Calculated properties

With transition-state theory on rev-vdW-DF2//r2SCAN+rVV10, we obtain for the reaction O-H* + Si2Cl6 → O-Si(SiCl3)Cl2* + HCl (first ligand exchange; SiCl3 = trichlorosilyl) on dried amorphous SiO2, with strained, exposed Si and 1.4 free OH per nm² (1.45 nm² cell) (remark: r2SCAN+rVV10 missed its lab check on barriers; one patch of a glass that a learned potential made) a log10 of the rate of crossing the barrier in s⁻¹ (from the gas at 1 Torr, per free site, 100 °C) of -3.5, a log10 of the rate of crossing the barrier in s⁻¹ (from the gas at 1 Torr, per free site, 200 °C) of -3.0, a log10 of the rate of crossing the barrier in s⁻¹ (from the gas at 1 Torr, per free site, 300 °C) of -2.7 and a log10 of the rate of crossing the barrier in s⁻¹ (from the gas at 1 Torr, per free site, 400 °C) of -2.4. Calculations on the reaction GeH3SiH3(g) → GeH2SiH3* + H* (dissociative adsorption) at neighbouring atoms of two dimers in one row (bare Ge and bare Ge) on unpassivated, adsorbate-free Ge(001) surface, 2×1 (surface cell area 2.56 nm²) with transition-state theory on HSE06-D3(BJ)//r2SCAN+rVV10 (remark: r2SCAN+rVV10 missed its lab check on barriers) yield a log10 of the rate of crossing the barrier in s⁻¹ (from the gas at 1 Torr, per free site, 300 °C) of 1.7, a log10 of the rate of crossing the barrier in s⁻¹ (from the gas at 1 Torr, per free site, 400 °C) of 1.6, a log10 of the rate of crossing the barrier in s⁻¹ (from the gas at 1 Torr, per free site, 500 °C) of 1.5, a log10 of the rate constant of crossing the barrier in s⁻¹ (from the adsorbed state, 300 °C) of 6.5, a log10 of the rate constant of crossing the barrier in s⁻¹ (from the adsorbed state, 400 °C) of 7.3 and a log10 of the rate constant of crossing the barrier in s⁻¹ (from the adsorbed state, 500 °C) of 7.9.